First-principles data

Formula  Space group  System  Theory  Remark  Result  measured
WAlO4  Immm  at a pressure of 15 GPa  r²SCAN  doubtful: the cells may differ in a second way, such as a distortion that only some of them made, so their differences needn't come from the stated change  lattice constant a 6.278 Å; lattice constant b 6.235 Å; lattice constant c 11.74 Å; density 7.941 g/cm³; mean distance to the nearest neighbour 1.882 Å; shortest distance from W to its first shell of neighbours 1.887 Å  WAlO4 (C2/m) at ambient pressure: density = 7.69 g/cm³ (single crystal)
ZrMo3S8  Imm2  under biaxial strain of -1% in the (010) plane  GFN1-xTB (tight binding)  doubtful: it relaxed to a cell whose proportions differ from the given one's by over 8%  energy relative to the unstrained cell 2.024 meV/atom; mean in-plane stress, positive in tension -1.789 GPa  -
Hf4GaGeC2  P-6m2  -  LDA  -  energy of formation -0.88 eV per atom  -
La2PdZnP2O2  P-4m2  -  HSE06  doubtful: it includes the strain energy of another functional's geometry  energy of formation -1.99 eV per atom  -
Ni5Ag3In4  P3m1  ε_[11-20] = +3%, uniaxial  MACE-MPA-0 (machine-learned potential)  -  energy relative to the unstrained cell 0.763 meV/atom; uniaxial stress, positive in tension 0.974 GPa  -
TaCu3Al2  P63/mmc  -  PBEsol  -  lowest optical phonon at the zone centre (negative if imaginary) 51.63 cm⁻¹  -
C2HCl5  Pnma  at 1.5 GPa  r2SCAN+rVV10+SOC  -  mean electron mass 2.10 electron masses  -
CdMg5Te6  P3m1  -  HSEsol  -  volume 33.2 Å³ per atom  -